Computed values

Calculations on hexagonal Ga3ZnLa3Ge2 (P-62m) with DFT (r2SCAN) yield an abs. cross section per particle volume (small sphere in water, 400–700 nm) of 11 μm²/μm³ and an abs. cross section per particle volume (small sphere in water, 700–1350 nm) of 3.7 μm²/μm³.

With DFT (r2SCAN), we obtain for LaAg2In (Fm-3m) an abs. cross section per particle volume (small sphere in water, 400–700 nm) of 24 μm²/μm³ and an abs. cross section per particle volume (small sphere in water, 700–1350 nm) of 4.3 μm²/μm³.

With DFT (r2SCAN), we obtain for monoclinic AlInSr (C2/m) an abs. cross section per particle volume (small sphere in water, 400–700 nm) of 11 μm²/μm³ and an abs. cross section per particle volume (small sphere in water, 700–1350 nm) of 3.8 μm²/μm³.

With DFT (r2SCAN), we obtain for monoclinic Ru2NbTa6 (C2/m) an abs. cross section per particle volume (small sphere in water, 400–700 nm) of 11 μm²/μm³ and an abs. cross section per particle volume (small sphere in water, 700–1350 nm) of 3.6 μm²/μm³.